a (11-20)-oriented GaNiLa surface in P63/mmc, hexagonal (4.3 Å film) was studied in r²SCAN, where its calculated band gap equals 0.0 eV.
A neutral Ca vacancy (next to 10 Al and 3 Pd) in Ca2PdCuAl4 in Amm2 (32-atom cell, from the pure elements) was studied in r²SCAN, where its formation energy equals 2.7 eV.